Formula  Symmetry  Method  Result
trigonal Sc2PtGa3  P3m1, No. 156  r2SCAN  number of electrons in occupied 3d states per Sc atom 1.8; scandium 3d band centre (filled states only, Fermi level at zero) -2.01 eV; number of electrons in occupied 5d states per Pt atom 8.9; platinum 5d band centre (filled states only, Fermi level at zero) -3.62 eV; number of electrons in occupied 4s states per Ga atom 1.1; gallium 4s band centre (filled states only, Fermi level at zero) -6.91 eV
BiScCl6  C2  r2SCAN+rVV10  distance between the nearest scandium and chlorine atoms 2.49 Å; distance between the nearest bismuth and chlorine atoms 2.71 Å
Sr6P2ON  C2/m  r2SCAN+rVV10  average volume per atom 24.7 Å³/atom
tetragonal YAu8Zn4  I4/mmm, No. 139  r2SCAN  average Bader volume of Y 15.1 Å3; average Bader volume of Au 20.6 Å3; average Bader volume of Zn 11.4 Å3
tetragonal K2OsO2(OH)4  I4/mmm, No. 139  r2SCAN  distance between the nearest oxygen and hydrogen atoms 0.96 Å; distance between the nearest osmium and oxygen atoms 1.77 Å; distance between the nearest potassium and oxygen atoms 2.84 Å
trigonal MnPaAsO6  P-31c, No. 163  r2SCAN+U shifted to the HSE06 gap  threshold energy for direct absorption of 1 per micrometer 4.07 eV; computed absorption onset relative to the band gap 0.01 eV; threshold energy for direct absorption of 10 per micrometer 4.21 eV; absorption coefficient at 589 nm from direct transitions 0.00 per μm; ideal PCE at 0.5 μm absorber thickness (direct transitions only) 0.0 %
hexagonal Sc2ZnC  P63/mmc, No. 194  r2SCAN  distance between the nearest scandium and carbon atoms 2.28 Å; distance between the nearest scandium and zinc atoms 3.00 Å
orthorhombic Na4Mn2O5  Fddd, No. 70  r2SCAN+U  electron density-of-states effective mass 6.5 m_0; electron effective density of states (Nc) at 300 K 4.1e+20 cm⁻³; energy of the next same-spin conduction band above the lowest conduction band 0.00 eV; mh* 7.9 m_0; DOS effective mass m*_DOS (holes) 16 m_0; valence-band effective DOS at 300 K 1.6e+21 cm⁻³